Computed values

Ga3Al4N3As4 [Imm2] (+6.75% shear strain between [010] and [001]) was studied in r2SCAN meta-GGA, where its mean nearest-neighbour (NN) spacing equals 2.151 angstrom, its minimum first-shell coordination distance d_min of Al equals 2.006 angstrom and its first-shell Al bond distance (max.) equals 2.415 angstrom.

Within r2SCAN meta-GGA, marcasite-type NiAs₂ (+2.25% biaxial strain in the (001) plane, other dimensions held) is found to have a mean nearest-neighbour (NN) spacing of 2.396 angstrom, a minimum first-shell coordination distance d_min of Ni of 2.396 angstrom and a first-shell Ni bond distance (max.) of 2.417 angstrom.

Within r2SCAN meta-GGA, Ga₄NAs₃ [Cm, #8] (+1.5% shear strain between [010] and [100]) is found to have a mean nearest-neighbour (NN) spacing of 2.206 angstrom, a minimum first-shell coordination distance d_min of N of 1.969 angstrom and a first-shell N bond distance (max.) of 2.191 angstrom.

Rb₄SnPb₃Br₁₂ (rubidium tin lead bromide) [I4/m, #87] (on the lattice of Cs4SnPb3Br12) was studied in HSE06 hybrid DFT, where its mean nearest-neighbour (NN) spacing equals 3.134 angstrom and its ⟨d⟩ from the Rb site to its 8 NNs equals 3.897 angstrom.

Within GGA-PBEsol, the Ti-V compound TiV₄ [Fmmm, #69] (on the lattice of TiNb4) is found to have a mean nearest-neighbour (NN) spacing of 2.616 angstrom and an average distance from the V site to its first coordination shell of 2.919 angstrom.

Within HSE06 hybrid DFT, CuFeBr2I2 [P1] (+2% biaxial strain in the (001) plane, other dimensions held) is found to have a mean nearest-neighbour (NN) spacing of 2.453 angstrom, a minimum first-shell coordination distance d_min of Cu of 2.501 angstrom and a first-shell Cu bond distance (max.) of 2.613 angstrom.

iodide of Millon's base (Hg₂NI) (on the lattice of Hg2NBr) was studied in HSE06 hybrid DFT, where its mean nearest-neighbour (NN) spacing equals 2.388 angstrom and its average distance from the I site to its first coordination shell equals 3.489 angstrom.

ordered Hf₀.₅Zr₀.₅O₂ [I4₁/a, #88] (+1% biaxial strain in the (001) plane, other dimensions held) was studied in GGA-PBEsol, where its mean nearest-neighbour (NN) spacing equals 2.067 angstrom, its minimum first-shell coordination distance d_min of Hf equals 2.063 angstrom and its first-shell Hf bond distance (max.) equals 2.063 angstrom.